Computed values

We ran HSE06 on orthorhombic CaSc2TeO7 in No. 63 and found that its calculated minimum direct band gap is 4.06 eV and its bandgap calculated with spin–orbit coupling (SOC) is 3.92 eV.
When trigonal AgI (silver iodide) in No. 164 is calculated with HSE06+D3, the calculated minimum direct band gap is 2.52 eV, the bandgap calculated with spin–orbit coupling (SOC) is 2.19 eV, the volumetric mass density is 6.34 g cm⁻³ and the energy relative to competing phases is 18 meV per atom. In experiments on AgI (iodyrite, P63mc), the density is 5.68 g/cm³. In experiments on AgI (wurtzite, P63mc), the band gap is 2.8 eV (300 K).
When cubic SnS2 (tin sulfide) in No. 227 is calculated with r2SCAN+rVV10, the calculated minimum direct band gap is 1.55 eV. Experiment gives SnS2 (CdI2 type, P-3m1) a smallest direct gap of 2.88 eV (single crystal, forbidden direct transitions, optical absorption).
We ran HSE06 on orthorhombic LiAlTeSe in No. 33 and found that its calculated minimum direct band gap is 3.72 eV.
We ran HSE06 on tetragonal Be13C5N2 in No. 123 and found that its calculated minimum direct band gap is 2.39 eV.
When tetragonal Ga2MoO6 (gallium molybdenum oxide) in No. 136 is calculated with HSE06, the calculated minimum direct band gap is 2.00 eV and the bandgap calculated with spin–orbit coupling (SOC) is 2.00 eV.
When tetragonal Ba3AcMnFeTi2O12 in No. 141 is calculated with HSE06, the calculated minimum direct band gap is 3.12 eV.
We ran HSE06 on cubic IrPSe in No. 198 and found that its calculated minimum direct band gap is 2.75 eV and its bandgap calculated with spin–orbit coupling (SOC) is 2.19 eV.
When Ti2W3O13 in C2221 is calculated with r2SCAN+U, the calculated minimum direct band gap is 1.03 eV.
We ran HSE06 on orthorhombic Ca9In10Ge12O48 in No. 22 and found that its calculated minimum direct band gap is 3.92 eV.
When SiC in Pbca is calculated with HSE06, the calculated minimum direct band gap is 3.28 eV, the volumetric mass density is 3.20 g cm⁻³ and the energy relative to competing phases is 40 meV per atom. Experimentally, SiC (3C, F-43m) has a smallest direct gap of 6.0 eV (298 K). Experimentally, SiC (α (mainly 6H), P63mc) has a density of 3216 kg/m³, or 3.216 g/cm³ (ceramic, hot-pressed, Al-based sintering aid).
When orthorhombic SrLaPrCo2ThO8 in No. 28 is calculated with HSE06 (remark: 4f levels left out), the calculated minimum direct band gap is 3.48 eV.
When orthorhombic Mn4Sb2O9 in No. 60 is calculated with r2SCAN+U, the calculated minimum direct band gap is 1.37 eV and the bandgap calculated with spin–orbit coupling (SOC) is 1.36 eV.
We ran HSE06 on monoclinic RbSc3Ta2W2O16 in No. 13 and found that its calculated minimum direct band gap is 5.02 eV, its bandgap calculated with spin–orbit coupling (SOC) is 4.96 eV, its volumetric mass density is 6.59 g cm⁻³ and its energy relative to competing phases is 28 meV per atom.
We ran HSE06 on orthorhombic SrCa3Se4 (strontium calcium selenide) in No. 65 and found that its calculated minimum direct band gap is 2.97 eV and its bandgap calculated with spin–orbit coupling (SOC) is 2.83 eV.
When rhombohedral Ca4NiO6 (calcium nickel oxide) in No. 167 is calculated with HSE06, the calculated minimum direct band gap is 3.04 eV.
When rhombohedral Ca3MgCdSb2Te2 in No. 160 is calculated with r2SCAN+rVV10, the calculated minimum direct band gap is 1.64 eV.
When kyawthuite (BiSbO4) in C2/c is calculated with HSE06, the calculated minimum direct band gap is 4.39 eV, the bandgap calculated with spin–orbit coupling (SOC) is 4.07 eV, the volumetric mass density is 8.25 g cm⁻³ and the energy relative to competing phases is -67 meV per atom.
We ran HSE06 on monoclinic Rb2CO3 in No. 14 and found that its calculated minimum direct band gap is 5.61 eV and its bandgap calculated with spin–orbit coupling (SOC) is 5.60 eV.
When monoclinic Cu4CdZnGe2O8 in No. 3 is calculated with HSE06, the calculated minimum direct band gap is 2.03 eV and the bandgap calculated with spin–orbit coupling (SOC) is 1.87 eV.
When PbVO3(OH) in P-1 is calculated with HSE06, the calculated minimum direct band gap is 3.76 eV.
When monoclinic TlScO2(OH)2 in No. 6 is calculated with HSE06, the calculated minimum direct band gap is 3.31 eV.
When hexagonal ZnO (zinc oxide) in No. 184 is calculated with HSE06, the calculated minimum direct band gap is 2.74 eV, the volumetric mass density is 4.59 g cm⁻³ and the energy relative to competing phases is 100 meV per atom. Measurements on ZnO (P63mc) find a band gap of 3.37 eV (300 K). Measurements on ZnO (hexagonal, P63mc) find a density of 5.7 g/cm³ (293 K).
When BaAg2GeS4 in I-42m is calculated with HSE06, the calculated minimum direct band gap is 2.16 eV.